{"compound": "Pt₄Ni₂FeMn", "space_group": "No. 139", "method": "DFT-LDA", "remark": "doubtful: it includes the strain energy of another functional's geometry", "energy of mixing from MnFeNi6 and MnFePt6 in the Fm-3m structure [meV/atom]": -34.24}